| Crystal | Symmetry | Method | Energy of mixing from AuSBr and AuSI in the P-1 structure [meV/atom] |
|---|---|---|---|
| triclinic Au2S2IBr | No. 1 | optB88-vdW | -2.534 |